First-principles data

We ran ωB97M-V//ωB97X-D3(BJ) on the gas-phase dissociation AlMe(OMe) → AlMe + OCH3 (remark: not checked against measurements) and found that its bond strength (BDE, 0 K) is 3.19 eV.
When Si-site Fe in quartz (silica) (P3221) (charge +1, spin 3/2, about C2 symmetry, nucleus: O with 2 Si at 1.60 to 1.63 Å, 4.22 Å from the atom with the most spin, mean of 2 alike, the lower in isotropic coupling's size of 2 such) is calculated with r2SCAN on HSE06 geometries, the ¹⁷O quadrupole coupling constant is -5.02 MHz and the N↑ − N↓ in the atom's Voronoi cell is 0.006 electrons.
We ran r2SCAN on r2SCAN+rVV10 geometries on an unsupported (100) nanosheet comprising 6 cationic layers of m-ZrO2 (P21/c) (HF coverage of 1 per 28 Å² on each side) (remark: not checked against measurements; sensitive to the arrangement of H) and found that its absolute difference in E_vac between the top and bottom surfaces is 0.00 eV.
We ran ωB97M(2)//PBE0-D3(BJ) on the gas-phase reaction BiH2(OSiMe3) → BiH2 + OSiMe3 (remark: not checked against measurements) and found that its bond dissociation enthalpy at 298 K is 302.2 kJ/mol.
When adsorbed SiI2N(C(CH3)(NCH3))(CH3) on δ-Ni2Si(100) (Ni termination, lattice parameters b < a < c) is calculated with rev-vdW-DF2 (remark: some starts fell apart, so it may be short-lived), the net Bader charge of the adsorbate is -0.12 e, the work function shift on adsorption at 1 adsorbate per 1.05 nm² is -1.03 eV and the highest harmonic wavenumber of the adsorbate is 3075 1/cm.
When the gas-phase reaction Rh(C5Me5)(cod) → Rh(cod) + C5Me5 (cod: 1,5-cyclooctadiene) is calculated with a collision-limit estimate on ωB97M(2)//PBE0-D3(BJ) (remark: not checked against measurements; far from the other functionals), the upper bound on log10(k∞/s⁻¹) at 200 °C is -26.7, the upper bound on log10(k∞/s⁻¹) at 300 °C is -18.3 and the upper bound on log10(k∞/s⁻¹) at 400 °C is -12.4.
When H migration by the interstitial mechanism in Mo3Al (Pm-3n) (no tunneling) is calculated with RPBE + harmonic transition-state theory on rescaled r2SCAN geometries and vibrations (remark: not checked against measurements), the log₁₀[D(100 °C)/(m² s⁻¹)] is -11.1, the log₁₀[D(400 °C)/(m² s⁻¹)] is -9.2, the log₁₀[D(800 °C)/(m² s⁻¹)] is -8.3, the diffusion Ea (local Arrhenius slope, 400 °C) is 0.32 eV and the common logarithm of the diffusion frequency factor D₀ in m²/s at 400 °C is -6.8.
We ran r2SCAN-D4//ωB97X-D3(BJ) on dissociative electron capture by gaseous PH2F to give PH2⁻ and atomic fluorine (remark: not checked against measurements) and found that its thermodynamic energy threshold E_thr at 0 K is 3.48 eV.
When dissociative ionization of gaseous BH2(CO) to BH2⁺ + CO + 2e⁻ by electron impact is calculated with r2SCAN-D4//ωB97X-D3(BJ) (remark: not checked against measurements), the thermodynamic energy threshold E_thr at 0 K is 11.15 eV.
We ran PBEsol ΔSCF on r2SCAN+rVV10 geometries on a C atom (bonded to H and 2 C; one of 5 alike) of intact adsorbed benzaldehyde on amorphous Al2O3 bearing 7.2 OH groups per square nanometer (at a coverage of 0.90/nm²) (remark: its lab check passed, but had no case like this; one small patch, and a learned potential made the glass; the surface is metastable, as it has a lower form; less sure, as electrons probably drifted into a level that the hole pulls down) and found that its C 1s core ionization energy (relative to the vacuum level of the surface with no adsorbate, calibrated using one experimental peak) is 290.64 eV.
We ran scalar-relativistic r2SCAN on a neutral O atom interacting with a neutral Ar atom in vacuum (lowest electronic state found, classical scattering, repulsive part of the potential, O projectile on a stationary Ar target, lab-frame energy) (remark: not checked against measurements) and found that its Sn at 140 eV is 117 eV Å², its Sn at 420 eV is 208 eV Å², its Sn at 1400 eV is 302 eV Å² and its Sn at 4201 eV is 359 eV Å².
When an O atom (bonded to 2 In and 2 Ga; 3.20 Å from the defect) at an O vacancy holding two H (charge +2; as one H on metal and a hydroxyl; the missing O was bonded to 2 In and 1 Zn; nearest metals In at 2.1 Å, In at 2.1 Å, Zn at 2.6 Å, Zn at 3.6 Å and Zn at 3.6 Å) in a-InGaZnO4 (low density, 5.53 g/cc) is calculated with r²SCAN (remark: such values missed their lab check; a learned potential made the glass), the electric quadrupole coupling constant C_Q of the O-17 nucleus is 1.54 MHz and the EFG asymmetry parameter η is 0.48.